First-principles data

* beta-Ga2O3 (space group C2/m), Si on O's site, threefold (two tetrahedral Ga neighbors) O site, neutral, Si relaxed off the site, 1e20 defects/cm³, axes b < c < a: r2SCAN + T-matrix and Boltzmann transport (remark: this method missed its lab check) lattice thermal conductivity at 300 K (along a) 11.6 W/(m K), lattice thermal conductivity at 300 K (along b) 17.4 W/(m K), lattice thermal conductivity at 300 K (perpendicular to a and b) 14.9 W/(m K)
* zinc blende gallium phosphide, Ga-site Zr, overall spin moment 0 μB when the defect charge is +1, 1 μB when it is 0: HISS mass-weighted displacement ΔQ between the charge states (+1/0) 1.13 amu^½ Å, largest displacement of an atom between the charge states (+1/0) 0.04 Å
* amorphous indium gallium oxide with an atomic In:Ga ratio of 1:1, In atom (neighbours O at 2.06, 2.09, 2.10, 2.20 and 2.26 Å; nearest metal Ga at 3.08 Å; 4.66 Å from the defect) at an O vacancy (charge +1; the missing O was bonded to 1 In and 2 Ga; nearest metals Ga at 1.6 Å, In at 2.1 Å, Ga at 2.8 Å, In at 3.4 Å and Ga at 3.5 Å): LAK on r2SCAN geometries (remark: not checked against measurements; a learned potential made the glass; the isotropic part lacks core polarization) isotropic ¹¹⁵In hyperfine coupling 124 MHz, principal ¹¹⁵In hyperfine value (smallest in size) 121 MHz, principal ¹¹⁵In hyperfine value (middle in size) 122 MHz, principal ¹¹⁵In hyperfine value (largest in size) 130 MHz
* cubic indium oxide, In-site Mn, at the In site with 6 O neighbors (average distance 2.18 Å), spin moment 3 μB in the +1 charge state and 4 μB in the 0 charge state, with the 0 charge state in a metastable structure: HISS (remark: the host also self-traps holes; such values missed their lab check) vertical emission energy if radiative (hole capture at charge 0) 0.63 eV, vertical photoionization energy (hole release from charge +1) 3.46 eV
* Cu(hfac)(vtms) adsorbed on Al/Cu-terminated η2-CuAl(001) (axes b < c < a), hfac: hexafluoroacetylacetonate, vtms: vinyltrimethylsilane, SiC5H12: r2SCAN+rVV10//rev-vdW-DF2 (remark: the same calculation in rev-vdW-DF2 missed its lab check) adsorption energy (negative if bound) -3.98 eV, formation energy (against Cu(s), CH4(g), SiH4(g), H2O(g), HF(g) and H2(g)) 10.05 eV
* c-[CCH2CH2CHCHCH2CH2CH]* + O* → c-[CCH2CH2CHCHCH2CHCH]* + OH* on Rh(100): rev-vdW-DF2 C-H distance in the transition state (breaking bond) 1.42 Å, H-O distance in the transition state (forming bond) 1.41 Å, magnitude of the transition state's imaginary frequency (rigid slab) 1350 cm-1, net Bader charge on the adsorbate in the transition state -0.91 e, zero-point correction to the forward barrier -0.12 eV
* adsorbate-free Co(0001), B atom (bonded to 3 Cl, and to 3 Co of the surface) of intact adsorbed BCl3, 1.19 nm⁻² coverage: RPBE ΔSCF on r2SCAN+rVV10 geometries (remark: not checked against measurements; at best metastable, as a reacted form is lower) core-level B 1s binding-energy shift (relative to B bonded to 3 Cl in gaseous BCl3, after adding the adsorbate-free surface's work function) -3.39 eV
* platinum (space group Fm-3m, cubic), freestanding 1.13 nm thick membrane with (111) surface orientation, made, slab of 5 atomic layers, ordered F adlayer (7.5 atoms/nm²) on the top surface: RPBE on rescaled PBEsol geometries density of states at the Fermi level (per atom of the conductor) 2.36 states/(eV atom)
* a free-standing (101) film of 6 cation layers cut from tetragonal (P42/nmc) ZrO2, indexed on a 3.6 × 3.6 × 5.2 Å cell, 1×2 cell, bare, doped with 1 Si for Zr per 91 Å² cell, dopants in the second cation layer: r2SCAN+rVV10 (remark: this method missed its lab check) segregation energy from the film's middle (negative if favorable) -0.226 eV per Si
* fluorinated monoclinic HfO2(-111), with 18.3 F per nm², surface Hf atom (bonded to 7 O and F; 5.5 Å below the adsorbate-free surface's top heavy atom) beside intact adsorbed NMe3, coverage 0.76 per nm²: r2SCAN ΔSCF on r2SCAN+rVV10 geometries (remark: its lab check passed, but had no case like this; the surface is metastable, as it has a lower form; a bond of the surface opens; less sure for a transition metal in a compound) core-level Hf 4f7/2 binding-energy shift (relative to the substrate's own line) 0.11 eV, initial-state part of the Hf 4f7/2 shift (relative to the substrate's own line) 0.16 eV, final-state (screening) part of the Hf 4f7/2 shift (relative to the substrate's own line) -0.05 eV
* nickel monosilicide (space group Pnma, orthorhombic), Si-site Sc: r²SCAN (remark: not checked against measurements) solution energy (against bulk Sc and bulk Si) 0.09 eV
* OH on Ir(111) + 2.5 Me-amd/nm² precoverage, 1.61 nm² cell, Me-amd: N,N'-dimethylacetamidinate: optB88-vdW//rev-vdW-DF2 (remark: the same calculation in rev-vdW-DF2 missed its lab check on clean surfaces) formation energy (against H2O(g) and H2(g)) 0.10 eV
* wurtzite zinc oxide (space group P6_3mc, hexagonal), Cu–Li defect pair (Cu(Zn)–Li(i)), charge +1, C1 symmetry, local vibrational mode: the 2nd highest of 2, mostly of atoms other than the defect's Li, in a phonon gap: PBEsol at r2SCAN's lattice (remark: its lab check passed, but had no case like this) harmonic wavenumber 300 cm-1
* amorphous InGaZnO_x (In/Ga/Zn molar ratio 1/4/1), O atom (neighbours Ga at 1.80 Å (which has 4 O), Zn at 1.89 Å (4 O), In at 2.19 Å (6 O); 3.69 Å from the defect) at interstitial H (charge -1; as H on metal; nearest metals Zn at 1.7 Å, In at 1.8 Å, Ga at 2.8 Å, Ga at 2.9 Å and Ga at 3.4 Å): LAK on r2SCAN geometries (remark: such values missed their lab check; a learned potential made the glass; usually not the lowest form at this charge) quadrupole coupling C_Q of ¹⁷O 5.31 MHz, field-gradient asymmetry η 0.63
* wurtzite gallium nitride, Li–Si defect pair (Li(Ga)–Si(Ga)), lowest-energy configuration for each charge state: r²SCAN (remark: not checked against measurements) lowest principal value of the elastic dipole (positive if it expands the crystal) (charge -1, Fermi level at the valence band top) -7.1 eV, middle principal value of the elastic dipole (positive if it expands the crystal) (charge -1, Fermi level at the valence band top) -6.6 eV, highest principal value of the elastic dipole (positive if it expands the crystal) (charge -1, Fermi level at the valence band top) -3.7 eV
* wurtzite aluminum nitride (space group P6_3mc, hexagonal), Al-site Ir, charge +1, spin 1/2, about C1 symmetry, nucleus: Ir with 4 N at 1.97 to 2.06 Å, part of the defect and with the most spin: HSE (remark: transition-metal guests' couplings missed their lab check; much of the isotropic part may be the PAW potential's error; the PAW potential made test molecules' isotropic parts too large; the orbital term is left out, and may be large; the isotropic part lacks core polarization; in a test radical the isotropic part was over 25% off the all-electron value) principal ¹⁹³Ir hyperfine value (smallest in size) -10.2 MHz, principal ¹⁹³Ir hyperfine value (middle in size) -62.5 MHz, principal ¹⁹³Ir hyperfine value (largest in size) -105 MHz